First-principles data

According to r2SCAN+D3(BJ)-ATM, GaKPo$_2$ (I4/mcm) has a ΔH$_f$ of -0.7 eV/atom.
At the optB88-vdW level, InCuAuHf (F$\bar{4}$3m) (remark: doubtful: it includes the strain energy of another functional's geometry) shows a ΔH$_f$ of -0.3 eV/atom.
According to SOGGA, CoC$_4$N$_2$H$_8$O$_4$ (C2/m) (remark: doubtful: it includes the strain energy of another functional's geometry) has a ΔH$_f$ of -0.6 eV/atom.
According to hybrid DFT (HSE06), Pd$_3$PtLa$_4$ (Pmm2) has a ΔH$_f$ of -1.1 eV/atom.
At the DFT (r2SCAN) level, Ru$_4$MnV$_5$ (P4/mmm) shows a ΔH$_f$ of -0.3 eV/atom.
At the hybrid DFT (HSE06) level, Ni$_{16}$RhIrTa$_4$ (P$\bar{1}$) shows a ΔH$_f$ of -0.2 eV/atom.
At the rVV10 level, an isolated sheet of TaTe$_3$ (P2$_1$/m) (1L nanosheet) shows a ΔH$_f$ of -0.1 eV/atom.
According to DFT (r2SCAN), Nb$_2$TiZrN$_4$ (P3m1) has a ΔH$_f$ of -1.6 eV/atom.
According to r2SCAN+rVV10, Sn5SSe4 (I4/mmm) has a ΔH$_f$ of -0.4 eV/atom.
According to vdW-DF-C09, Au$_3$InSr$_4$N$_4$ (I4mm) (remark: doubtful: it includes the strain energy of another functional's geometry) has a ΔH$_f$ of -0.6 eV/atom.
At the r2SCAN+D3(BJ) level, Ag$_4$Y$_4$SeS$_3$Te$_4$ (Pm) shows a ΔH$_f$ of -1.4 eV/atom.
At the DFT (PBEsol) level, L12 InPt$_3$ shows a ΔH$_f$ of -0.4 eV/atom.
At the hybrid DFT (HSE06) level, Al$_6$Cu$_2$IrCo$_5$ (Pm) (remark: doubtful: it includes the strain energy of another functional's geometry) shows a ΔH$_f$ of -0.2 eV/atom.
At the HSE06+D3(BJ) level, HfZrTaTe6 (Cm) shows a ΔH$_f$ of -0.8 eV/atom.
According to hybrid DFT (HSE06), Sn$_2$Au$_3$Sb (C2/c) (remark: doubtful: it includes the strain energy of another functional's geometry) has a ΔH$_f$ of -0.1 eV/atom.
At the SevenNet-0 (machine-learned potential) level, CuY$_2$Mg$_3$ (P6$_3$/mmc) shows a ΔH$_f$ of -0.1 eV/atom.